DFT results

Crystal, Symmetry, Functional, Product of resistivity and electron mean free path in the ab plane [10⁻¹⁶ Ω m²], c-axis resistivity–mean free path product [10⁻¹⁶ Ω m²], Poisson's ratio (Voigt–Reuss–Hill average), Longitudinal acoustic velocity (polycrystalline average) [km s⁻¹], Polycrystalline transverse sound velocity [km s⁻¹], Θ_D (elastic) [K]
tetragonal Al3Cu2Ru, "P4/mmm, no. 123", DFT (PBEsol), 13.13, 21.91, 0.269, 6.414, 3.608, 508.0